Computed values

| Compound | Symmetry | Method | Remark | Result |
|---|---|---|---|---|
| Y₂Ag₃Cd₃ | R3m, No. 160 | r²SCAN+rVV10 | 49% if the elements aren't told apart | largest {hkl} Wulff area fraction 27 % |
| ordered CuGaTe₀.₅S₁.₅ | C2, No. 5 | r²SCAN+rVV10 | - | largest {hkl} Wulff area fraction 26 % |
| TiTa₄S₁₀ | P-1, No. 2 | r2SCAN | - | largest {hkl} Wulff area fraction 82 %; Wulff shape flatness 7.63; elongation of the equilibrium crystal shape 1.26 |
| V₃Mn₃Si₂ | R32, No. 155 | r2SCAN | 65% if the elements aren't told apart | largest {hkl} Wulff area fraction 35 % |
| Ti8GeSi7 | P-1 | r2SCAN | 52% if the elements aren't told apart | largest {hkl} Wulff area fraction 26.8 % |
| Sc₃Hf₄N₈ | C2/m, No. 12 | r²SCAN+rVV10 | 100% if the elements aren't told apart | largest {hkl} Wulff area fraction 34 % |
| Mo₄Cr | I4/m, No. 87 | r2SCAN | 53% if the elements aren't told apart | largest {hkl} Wulff area fraction 35 % |
| Mn₃CoSi₄ | R3, No. 146 | r²SCAN+rVV10 | 51% if the elements aren't told apart | largest {hkl} Wulff area fraction 26 % |
| Sc₂CuGa₃ | Pmm2, No. 25 | r2SCAN | 71% if the elements aren't told apart | largest {hkl} Wulff area fraction 47 % |
| Sc₅SiSe₄ | I4/m, No. 87 | r²SCAN+rVV10 | 84% if the elements aren't told apart | largest {hkl} Wulff area fraction 49 % |
| TbDy₃Al₈ | R3m, No. 160 | r2SCAN | 55% if the elements aren't told apart | largest {hkl} Wulff area fraction 27 % |
| MnNi₂ | Immm, No. 71 | r2SCAN | 57% if the elements aren't told apart | largest {hkl} Wulff area fraction 33 % |
| Y₄ZrN₅ | Immm, No. 71 | r2SCAN | 100% if the elements aren't told apart | largest {hkl} Wulff area fraction 66 % |
| FeCo₄Ni₇ | P-1, No. 2 | r2SCAN | 73% if the elements aren't told apart | largest {hkl} Wulff area fraction 19 % |
| FeCo₆ | C2/m, No. 12 | r2SCAN | 74% if the elements aren't told apart | largest {hkl} Wulff area fraction 26.2 % |
| Y₃BiTe₂ | Immm, No. 71 | r²SCAN+rVV10 | 100% if the elements aren't told apart | largest {hkl} Wulff area fraction 67 % |
| Ta2NbC3 | Immm | r2SCAN | 100% if the elements aren't told apart | largest {hkl} Wulff area fraction 66 % |
| In₂SbTe | I4₁/amd, No. 141 | r²SCAN+rVV10 | 86% if the elements aren't told apart | largest {hkl} Wulff area fraction 60 % |
| MgHf₂N₃ | Pnma, No. 62 | r2SCAN | 87% if the elements aren't told apart | largest {hkl} Wulff area fraction 52.9 % |
| Y₅ZrNbO₁₂ | P1, No. 1 | r2SCAN | - | largest {hkl} Wulff area fraction 31 %; Wulff shape flatness 1.1 |
| SbAsS₃ | Pnma, No. 62 | r²SCAN+rVV10 | - | largest {hkl} Wulff area fraction 47 %; Wulff shape flatness 1.24 |
| Sc₄GeS₃ | I4/mmm, No. 139 | r²SCAN+rVV10 | 99% if the elements aren't told apart | largest {hkl} Wulff area fraction 67 % |
| FeCo₄Al | C2/m, No. 12 | r²SCAN+rVV10 | 72% if the elements aren't told apart | largest {hkl} Wulff area fraction 26 % |
| Ca4LaTe5 | I4/mmm | r²SCAN+rVV10 | 100% if the elements aren't told apart | largest {hkl} Wulff area fraction 65 % |